Relaxed structures from a DFT study of a recoiling P atom in GaP (F-43m); bonded to 4 Ga, 144-atom cell at 0 K, 54° from pointing at a bonded neighbour, on a line that passes 1.3 Å from the P atom 3.6 Å ahead

They can include metastable forms, forms that only their symmetry keeps from distorting, and reference structures, such as a clean host or a free molecule. Many lattices were held, and may come from another functional. Learned potentials proposed many of the starting structures, and made any amorphous part.

A supercell after a recoil (72 Ga and 72 P atoms), relaxed in r2SCAN:
144
Lattice="10.9336 -8.2002 -8.2002 10.9336 -8.2002 8.2002 -10.9336 -8.2002 8.2002" pbc="T T T"
P 9.626 -9.566 -6.755
Ga 10.996 -10.974 -5.414
Ga 8.265 -8.198 -5.385
P 15.111 -12.217 -4.005
P 6.881 -9.559 -4.037
P 12.365 -9.559 -4.035
Ga 16.437 -13.65 -2.684
Ga 11.04 -13.592 -2.705
Ga 8.262 -10.939 -2.684
Ga 5.529 -8.191 -2.674
Ga 5.4 -13.632 -2.552
Ga 13.963 -10.637 -2.613
P 12.459 -12.15 -1.36
P 9.65 -14.958 -1.317
P 6.867 -12.269 -1.29
P 4.161 -9.545 -1.304
P 9.601 -9.546 -1.306
P 6.881 -6.808 -1.311
P 4.175 -4.06 -1.321
P 4.059 -15.019 -1.232
P 15.153 -15.003 -1.229
Ga 0.254 -5.372 -0.052
Ga 13.653 -13.663 0.019
Ga 10.993 -10.918 0.022
Ga 0.019 -16.392 0.055
Ga 10.951 -16.375 0.06
Ga 16.494 -16.387 0.109
Ga 5.538 -16.347 0.059
Ga 2.721 -13.626 0.101
Ga 8.257 -13.627 0.053
Ga 0.031 -10.88 0.074
Ga 5.511 -10.915 0.076
Ga 2.808 -8.167 0.059
Ga 8.238 -8.181 0.059
Ga 5.512 -5.445 0.054
Ga 2.871 -2.636 0.055
P 4.195 -17.692 1.438
P 9.588 -17.746 1.436
P 15.048 -17.717 1.429
P 1.343 -14.999 1.42
P 6.907 -15 1.427
P 12.305 -15.004 1.419
P 17.858 -15.013 1.45
P -1.331 -12.251 1.428
P 4.165 -12.314 1.442
P 9.622 -12.256 1.415
P 1.509 -9.607 1.41
P 12.338 -9.566 1.438
P 6.87 -9.538 1.436
P 4.149 -6.788 1.444
P 1.541 -3.986 1.397
P 14.978 -12.366 1.473
P -2.302 -7.322 1.814
P -0.444 -6.323 1.876
Ga 2.717 -16.367 2.749
Ga 5.538 -19.12 2.78
Ga 10.968 -19.1 2.794
Ga 16.392 -19.073 2.8
Ga 8.216 -16.386 2.816
Ga 13.695 -16.345 2.782
Ga 5.519 -13.685 2.806
Ga 16.49 -13.657 2.812
Ga 0.02 -13.628 2.806
Ga 10.953 -13.637 2.791
Ga 2.825 -10.953 2.808
Ga 8.239 -10.912 2.788
Ga 13.7 -10.911 2.841
Ga -2.672 -10.839 2.769
Ga 5.502 -8.174 2.799
Ga 2.804 -5.399 2.83
Ga 0.383 -8.197 2.888
Ga -3.004 -5.402 2.87
P 4.076 -15.045 4.127
P 15.113 -15.017 4.142
P -4.025 -12.24 4.144
P -1.27 -9.459 4.108
P -1.369 -4.128 4.118
P 9.599 -20.471 4.16
P 15.057 -20.463 4.186
P 6.823 -17.744 4.191
P 12.337 -17.727 4.15
P -1.323 -15.009 4.174
P 9.591 -15.016 4.159
P 1.395 -12.265 4.162
P 6.874 -12.29 4.158
P 12.324 -12.289 4.17
P 4.162 -9.551 4.182
P 9.604 -9.557 4.17
P 6.875 -6.81 4.158
P -4.226 -6.795 4.315
P 1.605 -6.795 4.323
Ga 10.969 -21.827 5.535
Ga 8.248 -19.079 5.519
Ga 13.693 -19.085 5.533
Ga 5.158 -16.634 5.526
Ga 0.035 -16.41 5.506
Ga 10.977 -16.361 5.514
Ga 8.161 -13.723 5.52
Ga -2.689 -13.634 5.528
Ga 2.776 -13.63 5.496
Ga 13.768 -13.634 5.487
Ga -5.388 -10.896 5.532
Ga 0.025 -10.868 5.506
Ga 5.524 -10.918 5.532
Ga 8.23 -8.18 5.528
Ga -2.661 -8.119 5.499
Ga 10.935 -10.956 5.551
Ga 2.887 -8.191 5.646
P 6.616 -15.117 6.739
P 12.43 -15.026 6.813
P 9.605 -23.213 6.881
P 6.889 -20.496 6.873
P 12.323 -20.45 6.9
P 9.6 -17.714 6.891
P 1.387 -14.997 6.859
P 9.57 -12.36 6.907
P -1.318 -12.262 6.882
P 4.117 -12.268 6.88
P 6.895 -9.56 6.91
P 12.319 -9.568 6.901
P -4.022 -9.509 6.879
P 1.405 -9.539 6.911
Ga 7.994 -16.435 8.052
Ga 5.488 -13.649 8.214
Ga 8.27 -21.852 8.271
Ga 0.022 -13.624 8.27
Ga -2.693 -10.904 8.251
Ga 2.764 -10.904 8.263
Ga 8.262 -10.934 8.28
Ga 2.593 -16.187 8.429
Ga 5.591 -19.398 8.45
P 6.746 -17.79 9.577
P -1.328 -15.013 9.629
P 4.157 -14.993 9.648
P -4.048 -12.282 9.608
P 1.404 -12.274 9.634
P 6.774 -12.216 9.593
Ga 0.025 -16.365 11.018
Ga 5.479 -16.393 11.042
Ga -2.696 -13.639 10.992
Ga 2.756 -13.62 11.024
P 4.119 -17.752 12.396
P 1.4 -15.006 12.373
Ga 2.738 -16.384 13.755
